First-principles data

At the r²SCAN+rVV10 shifted to the HSE06 gap level, ScHBr2 (space group P6_3/mmc) shows a threshold energy for direct absorption of 1 per micrometer of 3.71 eV, a calculated absorption edge offset above E_g of 0.18 eV, a threshold energy for direct absorption of 10 per micrometer of 3.84 eV, a direct optical absorption coefficient α at λ = 589 nm of 0.00 per μm and a photovoltaic efficiency limit of a 0.5 μm film from direct optical transitions of 0.5 %.
According to r²SCAN shifted to the HSE06 gap, sillimanite-type lithium zinc fluorosulphate has a threshold energy for direct absorption of 1 per micrometer of 7.75 eV, a calculated absorption edge offset above E_g of 1.05 eV, a threshold energy for direct absorption of 10 per micrometer of 8.62 eV, a direct optical absorption coefficient α at λ = 589 nm of 0.00 per μm and a photovoltaic efficiency limit of a 0.5 μm film from direct optical transitions of 0.0 %.